DFT results

Task: estimate the DFT-PBE result for the AlCu₂Co₂ (001) surface (I4/mmm, #139) (7.3 Å film).
Answer: γ_surf 1.5 J/m2

Task: estimate the MS2 result for the (0001) surface of hexagonal WSi2 (P6222) (11.0 Å film) (remark: doubtful: it includes the strain energy of another functional's geometry).
Answer: γ_surf 2.2 J/m2

Q: What does PET-OMat-S+D3(BJ) (machine-learned potential) give for the HfZrO₄ (001) surface (P2/c, #13) (10.6 Å film)?
A: The γ_surf is 1.4 J/m2.

Task: estimate the PET-OMAD-S (machine-learned potential) result for the β-Si₃N₄ (0001) surface (5.9 Å film).
Answer: γ_surf 2.7 J/m2
Experimentally, Si3N4 (phase not stated) has a mean surface energy of 1.8 J/m² (powder, clean, not oxidised).